- planar-constrained hexagonal h-AlN with 33.3% of the cations replaced by Lu, no applied stress, one SQS realization with cell contents Al32Lu16N48: r²SCAN+rVV10 (remark: not checked against measurements) energy difference from the wurtzite phase, E − E_wurtzite 167.6 meV per formula unit
- rock salt GaN with Zn on 8.33% of the cation sites and O on 8.33% of the anion sites, stress-free, one quasi-random Ga44Zn4N44O4 cell: DFT (LDA) (remark: the same calculation in r2SCAN+rVV10 missed its lab check) energy difference from the wurtzite phase, E − E_wurtzite 798.5 meV per formula unit
- zinc-blende-type GaN alloyed with Zn and Ta at cation fractions of 16.7% and 8.33%, respectively, no applied stress, one SQS realization with cell contents Ga36Zn8Ta4N48: r²SCAN+rVV10 (remark: not checked against measurements) energy difference from the wurtzite phase, E − E_wurtzite 61.7 meV per formula unit
- zinc blende GaN with Ca on 4.17% of the cation sites and Ti on 4.17% of the cation sites, stress-free, one quasi-random Ga44Ca2Ti2N48 cell: r²SCAN+rVV10 (remark: not checked against measurements) energy difference from the wurtzite phase, E − E_wurtzite 31.5 meV per formula unit